## Cs8Co3FeW3ReN14 (P1)
r²SCAN results
maximum local magnetic moment: 2.74 Bohr magnetons
saturation magnetic polarisation Js: 0.00 T

## intermetallic Zr2WRe3 (11-20) (R-3, rhombohedral)
r²SCAN results
E_vac − EF: 3.88 eV

## CsRh48Te8 (cesium rhodium telluride) (P2/m, monoclinic)
r2SCAN+rVV10 results
magnetic moment per atom: 0.00 μB per atom

## BiScS3 (bismuth scandium sulfide) (Pnma, orthorhombic), (1 0 0) face, slab: large
the study of adsorption in HSE06 (starting from r2SCAN+rVV10's structures) results
remark: at this coverage
ΔE_H* (HSE06): 0.25 eV

## CaBiMgTaO6 (P21, monoclinic)
r²SCAN results
mass density: 7.49 g/cm3
E_hull (compound itself excluded from the hull): 15 meV/atom
E_coh: 5.85 eV/atom

## CuAu2O4 (copper gold oxide) (I41/a, tetragonal), (2 1 1) face
r2SCAN+U+rVV10 results
specific surface energy: 1.47 J/m²

## Ni5BeB2 (nickel beryllium boride) (I4/mcm, tetragonal)
r²SCAN results
surface energy γ of the lowest-energy face in its most stable termination: 2.24 J/m²
work function of the most stable termination of the lowest-energy surface: 4.76 eV

## Zn7Sn(SH)8Cl8 (P1, triclinic)
r²SCAN results
formation energy: -0.79 eV/atom

## Ac2MgGeO6 (1 1 -2) (C2/m, monoclinic)
r²SCAN results
specific surface energy: 1.45 J/m²

## Rb3Sr5Ru4MoRe3O32 (P-4, tetragonal)
a learned potential, on slabs that it relaxed and DFT didn't results
⟨γ⟩_Wulff (MLIP-relaxed slabs, not DFT-relaxed): 0.38 J/m²
area fraction of the dominant facet family in the Wulff shape (MLIP-relaxed slabs, no DFT relaxation): 40 %
flatness of the Wulff construction from slabs optimized with a machine-learned interatomic potential and not with DFT: 1.98
equilibrium morphology elongation (slabs optimised with an ML potential, not with DFT): 1
Wulff particle sphericity Ψ (surface slabs relaxed by a machine-learning force field, not DFT): 0.86

## BaLa3Cu4O12 (barium lanthanum copper oxide) (Im-3, cubic), (1 0 0) face
r²SCAN results
specific surface energy: 1.29 J/m²

## bismuth magnesium titanate (R3, rhombohedral)
HSE results
computed lowest direct bandgap: 4.07 eV
computed electronic band gap Eg with SOC included: 3.66 eV

## KNaCaLu4O8 (P21/m)
HSE results
computed lowest direct bandgap: 5.55 eV

## intermetallic PaAuIn (F-43m, cubic)
r²SCAN results
formation energy: -0.36 eV/atom

## ThMo6Se8 (thorium molybdenum selenide) (R-3, rhombohedral)
r²SCAN results
mass density: 7.66 g/cm3
E_hull (compound itself excluded from the hull): -2 meV/atom
E_coh: 4.85 eV/atom

## Cu7Se4 (copper selenide) (I41/amd, tetragonal)
r²SCAN results
magnetic moment per atom: 0.00 μB per atom

## Pa2U2Hf5P10 (protactinium uranium hafnium phosphide) (P-1, triclinic)
r²SCAN results
volume per atom: 20.7 Å³/atom

## HgCrO4 (Pmn21)
r²SCAN results
magnetic moment per atom: 0.00 μB per atom

## HfNb3O6 (hafnium niobium oxide) (R-3, rhombohedral)
GGA-PBEsol results
formation energy: -2.72 eV/atom

## AuVO4 (gold vanadium oxide) (C2/c, monoclinic), (1 1 -1) face
r²SCAN results
specific surface energy: 0.43 J/m²

## cubic perovskite BaMoO3
r²SCAN results
volume per atom: 13.3 Å³/atom

## LiAl2SbTe2 (Cmc21, orthorhombic)
r2SCAN+rVV10 results
computed electronic band gap: 1.82 eV

## Zr15WN16 (zirconium tungsten nitride) (Im-3m, cubic)
r²SCAN results
computed electronic band gap: 0.00 eV

## intermetallic MgNiPt4Zn4 (P21/m, monoclinic)
r²SCAN results
bulk modulus B0: 175 GPa